Computed values

Compound  Symmetry  Case  lab value  Method  Remark  Result
InCrHf2  P4/mmm, tetragonal  -  -  DFT-PBEsol  -  Θ_D (elastic) 267.7 K
CuCo6  C2/m, monoclinic  -  -  DFT-PBEsol  -  magnetization M 1.38 μ_B/atom
hexagonal La2O3  P-3m1  neutral H interstitial, 30-atom cell  undoped La2O3 (hexagonal, P-3m1): band gap 5.8 eV  DFT-r2SCAN  -  calculated max. energy gap near E_F 3.924 eV; calculated HOMO-LUMO energy gap ΔE_HL 0.000 eV
SrSbO2Cl  P21/m  (010) surface, 12.5 Å film  -  r2SCAN+rVV10  -  surface energy γ 0.58 J/m²
KNaC2  Pnma  Rb substituting for K, 1 in 8  -  revPBE0  -  calculated max. energy gap near E_F 6.265 eV; calculated HOMO-LUMO energy gap ΔE_HL 6.265 eV
BiLaCa2O6(11-20) surface  R-3, rhombohedral  6.0 Å film  -  HISS+SOC  -  E_vac − E_CBM 3.49 eV
Zn2Hg5Se7  P1, triclinic  As_{Se} (site 2 of 4), 1 in 14  -  DFT-PBEsol  -  energy of substitution 1.30 eV
SnIr2LaSb(100) surface  P4/nmm, tetragonal  6.6 Å film  -  DFT-r2SCAN  doubtful: the cell's symmetry or starting geometry may have kept it from a lower structure  surface energy γ 1.19 J/m²
MoNb5(110) surface  P4/mmm, tetragonal  4.6 Å film  -  DFT-r2SCAN  -  work function Φ 4.42 eV
cubic boron arsenide(110) surface  F-43m, cubic  11.8 Å film  -  DFT-r2SCAN  -  ionization potential 5.32 eV
AlIrFeNb  F-43m, cubic  V_{Ir}^×, 32-atom cell, from the pure elements  -  SevenNet-l3i5 (machine-learned potential)  -  energy of formation 2.46 eV
ZnCsAs(11-20) surface  P-6m2, hexagonal  8.4 Å film  -  DFT-HSE06  -  surface energy γ 0.29 J/m²
Cd2BeMgTe4(010) surface  Cm, monoclinic  8.8 Å film  -  PET-OMat-S (machine-learned potential)  -  surface energy γ 0.19 J/m²
RuMnTa2(110) surface  P4/mmm, tetragonal  6.5 Å film  -  DFT-r2SCAN  -  electronic DOS in a window of about ±0.2 eV centered on the Fermi energy 0.742 states/eV per atom; spin polarization P close to the Fermi level -39.97 %; largest on-site spin moment 1.485 μB
AlIn4P2Sb3(100) surface  C2, monoclinic  9.7 Å film  -  HSE12s+SOC  -  calculated band gap E_g 1.33 eV
RuGeSi  P4/nmm, tetragonal  -  -  rev-vdW-DF2  doubtful: it includes the strain energy of another functional's geometry  E_form -0.26 eV/atom